First-principles data

r2SCAN run on TiMo3Se4Te4, sheet finished: density of electronic states g(E) within roughly 0.2 eV on either side of the Fermi level = 0.353 states/eV per atom
LDA run on Mo3NbTaTi (space group Cmm2), [001]–[010] shear strain: +2.25% finished: density of electronic states g(E) within roughly 0.2 eV on either side of the Fermi level = 0.893 states/eV per atom, elastic strain energy = 2.533 meV/atom, shear stress = 2.289 GPa
LDA run on VGeSi (space group Fdd2), +1.5% axial strain in the [100] direction finished: density of electronic states g(E) within roughly 0.2 eV on either side of the Fermi level = 0.642 states/eV per atom
LDA run on Cd2SnTe3 (space group I4/mmm) finished: density of electronic states g(E) within roughly 0.2 eV on either side of the Fermi level = 0.268 states/eV per atom
TPSS run on PdPtSi2 (space group Pmn21), +2% (010) biaxial strain, out-of-plane dimension fixed finished: density of electronic states g(E) within roughly 0.2 eV on either side of the Fermi level = 0.288 states/eV per atom
PBEsol run on VNbTi2N4 (space group C2/m), biaxial ε∥ = -0.8%, (100) plane finished: density of electronic states g(E) within roughly 0.2 eV on either side of the Fermi level = 0.471 states/eV per atom, elastic strain energy = 1.977 meV/atom, ⟨σ∥⟩ (tension positive) = -4.278 GPa
GFN1-xTB (tight binding) run on AuB3As3 (space group Pm) finished: density of electronic states g(E) within roughly 0.2 eV on either side of the Fermi level = 0.204 states/eV per atom
r2SCAN run on Ti2SSe3, sheet, -1.5% uniaxial strain in its plane, at right angles to a shortest lattice vector (remark: doubtful) finished: density of electronic states g(E) within roughly 0.2 eV on either side of the Fermi level = 0.216 states/eV per atom
PBEsol run on Al3CoPt4 (space group P3m1) finished: density of electronic states g(E) within roughly 0.2 eV on either side of the Fermi level = 0.653 states/eV per atom, spin polarization ratio near the Fermi energy = -25.44 %, maximum site-projected spin moment = 1.062 μB
r2SCAN+SOC run on Al6RhIr (space group P-6m2), in the unit cell of IrRhCu6 finished: density of electronic states g(E) within roughly 0.2 eV on either side of the Fermi level = 0.230 states/eV per atom
PBE run on Ru5Pt (space group P-6m2), -0.75% biaxial strain in the (0001) plane finished: density of electronic states g(E) within roughly 0.2 eV on either side of the Fermi level = 0.948 states/eV per atom, elastic strain energy = 3.136 meV/atom, ⟨σ∥⟩ (tension positive) = -4.646 GPa
rev-vdW-DF2 run on Pd2Si (space group P-62m), at 2.5 GPa finished: density of electronic states g(E) within roughly 0.2 eV on either side of the Fermi level = 0.229 states/eV per atom
LDA run on Al2NBr (space group P-6m2), on the lattice of Ga2NBr finished: density of electronic states g(E) within roughly 0.2 eV on either side of the Fermi level = 0.069 states/eV per atom
PBEsol run on Ge3N2 (space group R3m) finished: density of electronic states g(E) within roughly 0.2 eV on either side of the Fermi level = 0.230 states/eV per atom
rVV10 run on Sn2Ni2La (space group I4/mmm) finished: density of electronic states g(E) within roughly 0.2 eV on either side of the Fermi level = 0.800 states/eV per atom
r2SCAN+rVV10 run on ReWSe4 (space group P-6m2), pressure: 2 GPa finished: density of electronic states g(E) within roughly 0.2 eV on either side of the Fermi level = 0.505 states/eV per atom
PBEsol run on TaV2CN2 (space group Amm2), on the lattice of TaW2CN2 finished: density of electronic states g(E) within roughly 0.2 eV on either side of the Fermi level = 0.693 states/eV per atom
PBE+D3 run on hcp Cu finished: density of electronic states g(E) within roughly 0.2 eV on either side of the Fermi level = 0.323 states/eV per atom, average Fermi velocity = 9.997 10⁵ m/s, E − E_fcc = 7.23 meV/atom
r2SCAN run on SiC (space group Pmma), on the lattice of GeC finished: density of electronic states g(E) within roughly 0.2 eV on either side of the Fermi level = 0.132 states/eV per atom
rev-vdW-DF2 run on MoNbSe4 (space group P-6m2) finished: density of electronic states g(E) within roughly 0.2 eV on either side of the Fermi level = 0.475 states/eV per atom
optB88-vdW run on TiNbN2 (space group P-6m2), +1% uniaxial strain along [0001] finished: density of electronic states g(E) within roughly 0.2 eV on either side of the Fermi level = 0.466 states/eV per atom, average Fermi velocity = 3.487 10⁵ m/s, elastic strain energy = 1.751 meV/atom, tension-positive uniaxial stress = 5.678 GPa
PBEsol run on Cd3AgAu3Co (space group P4mm) finished: density of electronic states g(E) within roughly 0.2 eV on either side of the Fermi level = 0.567 states/eV per atom, spin polarization ratio near the Fermi energy = -47.41 %, maximum site-projected spin moment = 1.497 μB
r2SCAN run on SnGe (space group R-3m), -4.5% (11-20) biaxial strain, out-of-plane dimension fixed finished: density of electronic states g(E) within roughly 0.2 eV on either side of the Fermi level = 0.143 states/eV per atom, elastic strain energy = 52.42 meV/atom, ⟨σ∥⟩ (tension positive) = -6.829 GPa
SCAN run on ReSSe (space group P-3m1), in the unit cell of WSSe finished: density of electronic states g(E) within roughly 0.2 eV on either side of the Fermi level = 0.650 states/eV per atom